When a free-standing 1.06 nm diameter [010] nanowire of RhSi (rhodium monosilicide) (No. 62) (20-atom Rh10Si10 repeat unit) is calculated with r2SCAN, the share of the bulk's bonds lost in the ideal cut (bonds of up to 2.89 Å) is 24 % and the share of undercoordinated atoms in the ideal cut is 65 %.